Calculated properties

InTiSc2N (P4/mmm) was studied in r²SCAN, where its reflectance (450 nm) equals 51 %, its reflectance (550 nm) equals 52 %, its reflectance (633 nm) equals 47 % and its reflectance (650 nm) equals 47 %.
Pd5YAs (P4/mmm) was studied in r²SCAN, where its energy of formation equals -0.72 eV/atom.
BaSrAl2Ge2 (P-3m1) was studied in r²SCAN, where its field gradient Vzz (Ba) equals -1.18 ×10²¹ V/m², its field gradient's asymmetry (Ba) equals 0.00, its quadrupole coupling size (Ba) equals 6.75 MHz, its highest NQR line (Ba) equals 3.37 MHz, its field gradient Vzz (Sr) equals 0.66 ×10²¹ V/m² and its field gradient's asymmetry (Sr) equals 0.00.
Within r²SCAN, Fe6GaSi (P4/mmm) is found to have a log moment slope with log volume of 0.77 and a hydrostatic bulk modulus of 172 GPa.
Cs5P2I (I4/mcm) was studied in r²SCAN+rVV10, where its mean Bader basin volume (Cs) equals 40.9 Å³, its mean Bader basin volume (P) equals 40.0 Å³ and its mean Bader basin volume (I) equals 56.2 Å³.
Mo6NbHf (Amm2) was studied in r²SCAN, where its volume equals 16.4 Å³/atom.
MgBiNaCl6 (P-31c) was studied in r²SCAN with spin–orbit coupling, where its valence spin splitting equals 0.00 meV, its valence spin splitting coefficient α equals 0.00 eV Å, its conduction spin splitting equals 0.00 meV and its conduction spin splitting coefficient α equals 0.00 eV Å.
V2LiO2F3 (Cc) was studied in HSE, where its calculated band gap equals 2.63 eV.